PBEsol gives body-centered cubic iridium a net magnetic moment μ of 0.36 μ_B/atom.
PBE gives Al2YLaO6 (space group P4/mmm) (+1.5% shear strain between [110] and [001]) (remark: doubtful) a direction-averaged hole mass mh (harmonic mean) of 0.859 m₀.